Simulation summary

Crystal & Symmetry & Case & Theory & Calculated band gap [eV] \\
\hline
Cd2Pb3Sn3S8 & Pmm2 & +1.5% uniaxial strain along [100] & HSE06 & 0.2 \\